r2SCAN meta-GGA run on TaW₇ (312) (P4/mmm) finished: surface energy = 3.71 J m-2